First-principles data

Compound & Case & Functional & Remark & ¹⁷O quadrupole coupling C_Q (eQV_zz/h) [MHz] & EFG tensor asymmetry \\
\hline
amorphous InGaZnO4 & O atom (bonded to 1 Ga and 3 Zn at 1.87 to 2.19 Å), defect-free, quenched sample 8 & r²SCAN & such values missed their lab check; a learned potential made the glass & 3.43 & 0.34 \\